{"compound": "freestanding (010)-oriented HfO2 thin film 6 cation layers thick, cut from the ferroelectric orthorhombic Pca2_1 phase", "system": "polar along c, each face carrying 2 NH in place of 2 O per 26 Å²", "method": "LDA on r2SCAN+rVV10 geometries", "remark": "not checked against measurements; the bare film is only metastable", "ΔE_rxn of the bare slab with NH3, evolving H2O, per O exchanged for NH (negative if exothermic) [eV]": 0.735}
{"compound": "a free-standing (100) film of 6 cation layers cut from polar orthorhombic (Pca21) Hf0.5Zr0.5O2", "system": "polar axis c, Hf and Zr in alternate planes, with 2 × (O replaced by 2 F) on each face per 26 Å² cell", "method": "HSE06 on r2SCAN+rVV10 geometries", "remark": "not checked against measurements; the bare film is only metastable", "ΔE_rxn per O exchanged for 2 F (clean-slab reference, HF consumed, H2O formed, negative if favored) [eV]": -2.022, "ΔIP vs. bare film (bulk VBM reference, mean of both surfaces) [eV]": 1.65}
{"compound": "wurtzite ZnO (0001) slab model (space group P63mc, 6 cation layers, no substrate)", "system": "2×2 surface unit cell, area 36 Å², 4 F⁻ added to the positively charged face and an equal number of H⁺ to the negatively charged face", "method": "r2SCAN+rVV10", "remark": "not checked against measurements; the relaxation didn't fully converge; unsure, as the film's gap is nearly or fully closed in r2SCAN+rVV10; without spin, though a triplet is lower in r2SCAN+rVV10; includes the effect of the field from its faces' net charge; the bare film is only metastable", "reaction energy relative to the bare film per pair of charges added to the surfaces, with uptake of HF (negative if favorable) [eV]": -1.102}
{"compound": "a free-standing (011) film of 8 cation layers cut from polar orthorhombic (Pca21) ZrO2", "system": "polar axis c, with 5 H2O taken up on each face per 38 Å² cell", "method": "r2SCAN on r2SCAN+rVV10 geometries", "remark": "the same calculation in r2SCAN+rVV10 missed its lab check; includes the effect of the field from its faces' net charge; the bare film is only metastable", "reaction energy per H2O taken up by the bare film (negative if exothermic) [eV]": -1.089}